First-principles data

Within RPBE//rev-vdW-DF2, the reaction AlH3(N(CH3)3)* → AlH3* + N(CH3)3* on Al/Co-terminated CoAl(110) precovered with 14.3 Al per nm² (surface cell area 0.91 nm²) is found to have a transition-state energy relative to the adsorbed reactant of 0.60 eV and an apparent activation barrier, referenced to the gas-phase reactant of -0.39 eV.
Within transition-state theory with Eckart tunneling on PW6B95-D3(BJ)//ωB97X-D3(BJ), the gas-phase reaction of VCl4 with (CH3)2NNH2 to form V(CH3N(CH3)NH)Cl3 by proton transfer and HCl elimination (remark: the same calculation in ωB97M-V missed its lab check on rates; overstated, as the saddle lies below the reactants) is found to have a log10 k at 100 °C (high-pressure limit, k in cm³ molecule⁻¹ s⁻¹) of -12.8, a log10 k at 200 °C (high-pressure limit, k in cm³ molecule⁻¹ s⁻¹) of -13.2, a log10 k at 300 °C (high-pressure limit, k in cm³ molecule⁻¹ s⁻¹) of -13.5 and a log10 k at 400 °C (high-pressure limit, k in cm³ molecule⁻¹ s⁻¹) of -13.6.
Within r2SCAN, a Re_Al center in scandium trialuminide in Pm-3m is found to have a Re Bader charge of -3.45 e, a μ(Re) of 0 Bohr magnetons, a minimum Re-Al distance of 2.77 Å and a minimum Re-Sc distance of 2.91 Å.
Within DD-PBE0 on HSE06 geometries, Au on Si's site next to Bi on Si's site in diamond cubic Si in Fd-3m (charge +1, spin 3/2, about C3v symmetry, nucleus: Bi with 3 Si at 2.62 Å and 1 Au at 2.75 Å, part of the defect, 2.75 Å from the atom with the most spin) (remark: the ground state is unsure; the isotropic part lacks core polarization) is found to have a Fermi contact hyperfine coupling of ²⁰⁹Bi of 632 MHz and a b for ²⁰⁹Bi (A∥ = a + 2b) of 70.9 MHz.
polar orthorhombic (Pca21) ZrO2 with Eu on 6.25% of the cation sites and compensating vacancies on 1.56% of the O sites (fully relaxed at zero stress, one Zr30Eu2O63 special quasirandom structure, uniform switching path that exchanges the polar and spacer layers) was studied in HSE06 on r2SCAN+rVV10 geometries (remark: 4f levels left out), where its calculated Eg (at the transition state) equals 5.47 eV.
A random O atom in low-density non-crystalline InGaZnO4 (mass density 4.75 g/cm³) (non-defective) was studied in r2SCAN with a full core hole (remark: such values missed their lab check; a learned potential made the glass), where its O K-edge XAS centroid (528–548 eV, 1 eV broadening, calibrated to the measured ZnO peak, averaged over 64 sites) equals 538.52 eV, its lowest O K-edge XAS centroid among 64 sites (528–548 eV window, 1 eV broadening, aligned to the experimental peak of ZnO) equals 538.02 eV, its centroid energy Ec of the O K-edge X-ray absorption spectrum (integration window 528–548 eV, 1 eV broadening, measured ZnO peak as energy calibrant, largest value for 64 sites) equals 539.13 eV, its 1σ spread of the O K-edge absorption centroid over 64 sites equals 0.21 eV, its normalized first moment of the O K-edge XAS (528 to 548 eV, 1 eV broadening, aligned to the measured ZnO peak), averaged across the 7 sites with bonds to 2 Ga and 1 Zn equals 538.61 eV and its normalized first moment of the O K-edge XAS (528 to 548 eV, 1 eV broadening, aligned to the measured ZnO peak), averaged across the 9 sites with bonds to 2 In and 1 Ga equals 538.46 eV.
The reaction Si-O + H2S → Si-SH + H-O of one molecule with one Si-O bond in organosilicate glass (SiCOH) with CH2 as a quarter of its bridges (modelled as Si32C16O48H32) (at one 1.63 Å bond picked for a low transition state, with the attacked Si bonded to 3 O and 1 C, and the leaving O to 2 Si at an angle of 138° to the bond) was studied in r2SCAN on r2SCAN+rVV10 geometries (remark: the same calculation in r2SCAN+rVV10 missed its lab check on reaction energies; the glass is a bond-switching model), where its energy change on reaction, starting from the free gas and the gas-free glass (negative when favoured) equals 1.29 eV.
An ordered monolayer of the carboxylic acid C12H25NO2 (R-COOH → RCOO* + ½ H2, R = 11-aminoundecyl) on clean Ir(111) (grafting density 3.93 molecules/nm², 1 per simulation cell) was studied in r2SCAN+rVV10 on rev-vdW-DF2 geometries (remark: not checked against measurements), where its work function Φ of the uncoated substrate equals 5.63 eV.
Within HSE06, Ca on Al's site next to Zr on Al's site in alpha-Al2O3 in R-3c (charge +1, spin 1/2, about C1 symmetry, nucleus: Al with 6 O at 1.79 to 2.19 Å, 2.19 Å from the atom with the most spin) (remark: the isotropic part lacks core polarization) is found to have a smallest-magnitude principal value of the ²⁷Al hyperfine tensor of -21.7 MHz, a principal ²⁷Al hyperfine coupling of second-largest magnitude of -22.8 MHz and a largest-magnitude principal component of A(²⁷Al) of -23.4 MHz.
Within r2SCAN, the Ge_Cu-O_i pair in copper in Fm-3m (108-site cell, 1.82 Å separation, no common host neighbours, O with 3 Cu neighbours) (remark: not checked against measurements) is found to have a binding energy of the complex (positive if association is favoured) of -0.285 eV.
The (In_Sn–In_Sn) defect complex in rutile tin(IV) oxide (charge -1, spin 1/2, about Cs symmetry, nucleus: Sn with 6 O at 2.04 to 2.07 Å, 4.89 Å from the atom with the most spin, mean of 2 alike) was studied in HSE06 (remark: the isotropic part lacks core polarization), where its A(¹¹⁹Sn) principal value (smallest in magnitude) equals 9.84 MHz, its intermediate-magnitude principal value of the ¹¹⁹Sn hyperfine tensor equals 11.9 MHz and its A(¹¹⁹Sn) principal value (largest in magnitude) equals 11.9 MHz.
Within r2SCAN+rVV10, polar o-Hf0.5Zr0.5O2 co-doped on the cation sublattice with Mg (6.25%) and W (6.25%) (0 GPa, Hf14Zr14Mg2W2O64 quasirandom supercell, single configuration, single domain, 1-axis on the long axis, 3-axis on the polarization vector as defined from cubic fluorite) (remark: not checked against measurements) is found to have a C44 of 87 GPa, a C55 of 83 GPa and a C66 of 120 GPa.
Within r2SCAN on HSE06 geometries, the (Zr_Hf–Zr_Hf) defect complex in baddeleyite-type hafnium(IV) oxide (charge -1, spin 1/2, about C1 symmetry, nucleus: Hf with 7 O at 2.05 to 2.25 Å, 5.76 Å from the atom with the most spin) (remark: hardly checked against measurements for such a metal; the isotropic part lacks core polarization) is found to have an A_iso(¹⁷⁷Hf) of 12.5 MHz and a ¹⁷⁷Hf anisotropic hyperfine parameter b (A∥ = a + 2b) of -0.34 MHz.
Within PBEsol on HSE06 geometries, the (Te_As–As_Ga) defect complex in zinc-blende gallium monoarsenide in F-43m (charge 0, spin 1/2, about C3v symmetry, nucleus: Ga with 4 As at 2.45 to 2.46 Å, 3.18 Å from the atom with the most spin, mean of 3 alike) is found to have a Voronoi atomic spin population ρ of 0.012 electrons.
Within r2SCAN on r2SCAN+rVV10 geometries, a C atom (in C6H17HfN3; bonded to 3 H and N; 4.6 Å above the adsorbate-free surface's top heavy atom; one of 3 alike) of reacted Hf(NMe2)4 (split into C6H17HfN3 (on N and Si), H (on N) and C2H6N (on Si)) on bare β-Si3N4(10-10) (coverage 0.76 per nm²) (remark: other products may be lower) is found to have a Bader effective charge of carbon in the ground state of 0.36 e, a Bader charge of C with the core hole (hole charge included) of -0.77 e, a ΔN_Bader of the adsorbate (core-hole state minus ground state, overestimates charge transfer) of 0.22 and a range of initial-state C 1s core-level shifts among like atoms (max − min) of 0.28 eV.
Within HSE06 ΔSCF, an O atom (bonded to 3 Al at 1.72 to 1.93 Å; 2.9 Å from the defect's centre; 2.9 Å into the amorphous Al2O3 from the interface) at an O vacancy with 2 N in place of 2 O beside it (charge +3; spin moment 1 μB; 0.5 Å into the amorphous Al2O3 from the interface) in a stack of a-Al2O3/a-InGaZnO4 stack (remark: atoms' shifts narrowly missed their lab check; one small model of the interface; the mean of any spin-split line; includes a wider rearrangement of the stack; an unsure alignment; atoms move off their sites) is found to have an oxygen 1s binding energy minus its average over the interior of the amorphous Al2O3 lacking the defect of 0.95 eV.
Within r2SCAN+rVV10, Zn-doped γ-InSe (space group R3m), 2% Zn on the In sublattice, 3.4×10²⁰ cm⁻³ (bulk layered crystal, periodic array of neutral dopants, site beside 3 Se and 1 In (in its layer's lower half, along z), at the undoped r2SCAN+rVV10 lattice, site symmetry 3m) (remark: not checked against measurements; another form is close in energy, and other methods may prefer it) is found to have a mean bond distance between the zinc atom and its first neighbours of 2.518 Å, a shortest distance from Zn to an atom in its first coordination shell of 2.477 Å, a longest bond length around Zn of 2.643 Å, a Zn offset from the regular lattice position of 0.15 Å, an average nearest-neighbor distance of the replaced atom in the undoped crystal of 2.680 Å and a mean Δa/a0 (free cell) of -0.233 %.
Within HSE06, Na on In's site in zinc-blende InP in F-43m (charge -1, spin 1/2, about C3v symmetry, nucleus: P with 4 In at 2.56 Å, 3.86 Å from the atom with the most spin, mean of 3 alike) is found to have a Voronoi atomic spin population ρ of 0.048 electrons, a s-orbital spin population in the atom's PAW sphere of 0.002 electrons and a l = 1 component of the spin population in the atom's PAW sphere of 0.028 electrons.
Within r2SCAN+rVV10, the reaction Ge-S + H2 → Ge-H + H-S of one molecule with one Ge-S bond in glassy GeS2 (breaking one 2.33 Å bond, chosen for its low saddle-point energy, between an attacked Ge with 4 S ligands and a leaving S linking 3 Ge at 76° and 81° to the bond) (remark: not checked against measurements; a learned potential made the glass) is found to have an energy of the pre-reaction complex relative to the gas-phase molecule and the bare glass of -0.05 eV.
Within rev-vdW-DF2, atomic O coadsorbed with 5.9 preadsorbed Cl atoms per nm² on Ru(0001) (surface cell area 1.02 nm²) is found to have a shortest O-Ru distance (adsorbate O, surface Ru) of 1.95 Å.
Within self-consistent HSE06 on r2SCAN+rVV10 geometries, a shorted capacitor of tetragonal (P4mm) BaTiO3 (001) between Co-ended CoAl(001) electrodes (17 cation planes thick, ending in TiO2, CsCl-type CoAl strained to fit the film, abrupt single-domain model) (remark: not checked against measurements; carriers spilled into the film in r2SCAN+rVV10, so barriers and fields reflect a pinned band edge, not the interface; a hybrid is unreliable in the metal) is found to have an out-of-plane electric field E_film (negative if opposed to the polarization P) of -2.2 MV/cm.
the reaction Rh(acac)(CO)2* → Rh(acac)(CO)* + CO* on Rh(100) (acac: acetylacetonate) was studied in harmonic transition-state theory on RPBE//rev-vdW-DF2, where its log10 k_fwd (s⁻¹) at 200 °C equals 10.8, its log10 k_fwd (s⁻¹) at 300 °C equals 11.2, its log10 k_fwd (s⁻¹) at 400 °C equals 11.4, its log10 of the reverse reaction rate per site in s⁻¹ at unit coverages and 300 °C equals 8.7 and its log10 of the probability of reaction per surface impingement from the gas at 300 °C equals 0.0.
Within RPBE//r2SCAN+rVV10, the etch step (*O)2GeF2 + HF(g) + H2O(g) → (*O)GeF3 + *OH + H2O(g) (HF breaking the Ge-O back bond, with H2O as the proton's relay; once the site has reacted with 1 HF; Ge in place of the reacting Si atom) on α-cristobalite SiO2 cut along the (101) plane and hydroxylated to 4.9 Q³ Si–OH groups per nm² (1.63 nm² surface cell) (remark: r2SCAN+rVV10 missed its lab check on barriers; the saddle may be that of another motion) is found to have an activation energy Ea with respect to the adsorbed reactant state of 1.40 eV, a relative TS energy (separated reactants = 0) of 0.57 eV, a reverse activation energy relative to the adsorbed products of 1.05 eV and an overall Ea (max. rise from any state to a later one, incl. desorption) of 1.40 eV.
The (Si_Y–Si_Y) defect complex in bixbyite yttrium sesquioxide (charge +1, spin 1/2, on the Y site with 6 O at a mean 2.28 Å and the Y site with 6 O at a mean 2.28 Å, about C1 symmetry, nucleus: O with 4 Y at 2.24 to 2.29 Å, 4.23 Å from the atom with the most spin) was studied in DD-PBE0 on HSE06 geometries (remark: this charge is never the stable one), where its isotropic hyperfine parameter a for ¹⁷O equals -16.1 MHz, its anisotropic ¹⁷O hyperfine coupling constant b (A∥ = a + 2b) equals -3.30 MHz, its quadrupolar coupling constant χ of oxygen-17 equals -1.07 MHz and its Voronoi atomic spin population ρ equals 0.062 electrons.